Computed values

Ti4Co2Zn5 (P2/m, no. 10) | r²SCAN | ΔHf -0.21 eV per atom
CaNi2Ga2B (P4/mmm) | r²SCAN | ΔHf -0.40 eV per atom